Simulation summary

| crystal | method | remark | result |
|---|---|---|---|
| monoclinic CuAl (001) on orthorhombic Sr3Sn2O7 (100) | r²SCAN+rVV10 | this method failed a lab check: work of separation | work of separation 1.29 J/m² |
| P63/mmc Nb2GaC(0001) on Pnma SrZrO3(001) | r²SCAN+rVV10 | this method failed a lab check: work of separation | work of separation 2.00 J/m² |
| fcc Au (100) on tetragonal SnO (001), coincidence cell 2 | r²SCAN+rVV10 | this method failed a lab check: work of separation | work of separation 1.26 J/m² |
| monoclinic TaSe3 (10-1) on rhombohedral HgIn (10-14), coincidence cell 2 | r²SCAN+rVV10 | - | work of separation 0.650 J/m²; shortest distance across 2.89 Å; contact potential 1.16 eV |
| I4/mcm W5Si3(100) on P6/mmm YSi2(11-20) | r²SCAN+rVV10 | - | work of separation 2.24 J/m²; shortest distance across 2.44 Å; contact potential 0.655 eV |
| thortveitite-type Lu2Si2O7 (010) on rhombohedral ZnPtF6 (12-32) | r²SCAN+rVV10 | - | work of separation 1.53 J/m²; shortest distance across 1.90 Å; interface dipole -1.59 eV |
| β-Mg2Si (111) on orthorhombic ZrGeTe4 (010) | r²SCAN+rVV10 | - | work of separation 0.450 J/m²; shortest distance across 2.64 Å; interface dipole -1.03 eV |
| Pm-3m ScPd3(111) on Fm-3m Pd(111) | r²SCAN+rVV10 | - | work of separation 3.99 J/m²; shortest distance across 2.75 Å; contact potential -0.790 eV |